Crystal; Space group; System; Theory; Remark; Formation enthalpy [eV]; experimental value
TaW3Si8; C2/m; neutral interstitial hydrogen, 36-atom simulation cell, with respect to the elemental phases; PET-MAD-S 1.6 (machine-learned potential); -; 0.9; -
MoWS4; -; neutral W vacancy in a sheet, 36-atom cell, from the pure elements; SevenNet-0 (machine-learned potential); -; 4.5; -
orthorhombic MgSiN2; Pna21; neutral vacant nitrogen site (site 1 of 2), 32-atom simulation cell, with respect to the elemental phases; PBE; -; 5.3; -
YScSi2O7; C2; neutral vacant oxygen site (site 2 of 4), 33-atom simulation cell, with respect to the elemental phases; WC; doubtful: it includes the strain energy of another functional's geometry; 6.2; -
SnSiO4; Cmmm; neutral vacant silicon site, in-plane biaxial strain of +2%, (001)-oriented ({001} in the tetragonal setting), supercell size 24 atoms, elemental reference states; LDA; doubtful: it includes the strain energy of another functional's geometry; 13.8; -
CeOS; P3m1; neutral vacant sulfur site (site 3 of 3), 36-atom simulation cell, with respect to the elemental phases; PBEsol; -; 2.0; -
SnSiC2; P3m1; neutral carbon self-interstitial, 36-atom simulation cell, with respect to the elemental phases; RPBE; doubtful: it includes the strain energy of another functional's geometry; 4.0; -
fcc Al; -; neutral vacancy, 36-atom simulation cell, with respect to the elemental phases; PET-OMat-S (machine-learned potential); -; 0.5; Al (Fm-3m): vacancy formation energy = 0.7 eV (approximate value)
GeSiN2O; Cc; neutral silicon-on-germanium antisite, 30-atom simulation cell, with respect to the elemental phases; MACE-MPA-0+D3(BJ) (machine-learned potential); -; -2.7; -
δ′-Ti2N; -; neutral vacant nitrogen site, 30-atom host supercell, Ti-rich regime; PBE; -; 0.5; -
4H-ZnS; P63mc; neutral S vacancy (site 2 of 2), 32-atom cell, Zn-rich; PBEsol; -; 2.1; -
C49 ZrSi2; -; neutral vacant silicon site (next to 4 Si and 4 Zr), 30-atom host supercell, Si-rich regime; WC; doubtful: it includes the strain energy of another functional's geometry; 2.0; -